First-principles data

Formula; Symmetry; Case; Functional; Remark; Surface energy [J/m2]
hexagonal CsTa3O6; #193; (0001)-oriented surface; r²SCAN; may be polar; 0.6